Calculated properties

Zr$_{2}$Cu/diamond (001) Schottky junction by r²SCAN → interface energy 2.63 J/m²
rhombohedral B (01-12)/orthorhombic CdP$_{2}$ (010) junction by r²SCAN+rVV10 with HSE06 band edges → valence offset (film less substrate) 0.44 eV, conduction offset (film less substrate) 0.37 eV
interface between crystalline HfWC$_{2}$ and HfO$_{2}$, with 4.5 interfacial O atoms per nm² by r²SCAN (remark: a learned potential made the glass) → work function of the parted electrode 5.077 eV
cubic Fe (110) covered by cubic BaF$_{2}$ (110) by r²SCAN+rVV10 (remark: an idealized interface; this method failed its lab check) → inverse interface capacitance with frozen ions 1.1 m²/F, added equivalent oxide thickness with frozen ions 0.4 Å
Pm-3m NbRh3(110) on P31c Si3N4(10-10) by r²SCAN+rVV10 (remark: this method failed a lab check: work of separation) → work of separation 3.45 J/m²
Mo$_{x}$W$_{1-x}$Te$_{2}$ (x = 0.25)/PtS$_{2}$ heterobilayer by r²SCAN+rVV10 → binding energy 16.00 meV/Å², spacing 3.603 Å, interface dipole -0.165 eV
a-SiO$_{2}$/largely crystalline HfO$_{2}$ with a dipole layer of mixed oxide, 75% Mg plus 25% Li by r²SCAN with HSE06's opening (remark: a learned potential made the glass) → theoretical slab gap 4.874 eV
rhombohedral RhF$_{3}$ (10-14) covered by cubic Mo$_{3}$Ga (110) by r²SCAN+rVV10 → shortest distance across 2.04 Å, interface dipole -3.66 eV
orthorhombic Pd$_{2}$B (010) deposited on orthorhombic CsO (011) by r²SCAN+rVV10 with HSE06 band edges (remark: this method failed a lab check: a barrier's change between two metals on one substrate) → electron barrier 2.33 eV, hole barrier 0.90 eV
tetragonal MgGeP$_{2}$ (100)/tetragonal ZnSiAs$_{2}$ (100) junction, coincidence cell 3 by r²SCAN+rVV10 (remark: not checked against measurements) → valence offset (film less substrate) -0.63 eV, conduction offset (film less substrate) -0.28 eV
tetragonal IrO$_{2}$ (110) covered by cubic Al (100) by r²SCAN+rVV10 → work of separation 3.77 J/m², shortest distance across 1.78 Å, contact potential -1.63 eV
ZrMo2 on F-terminated diamond(111) by r²SCAN → interface energy -3.33 J/m²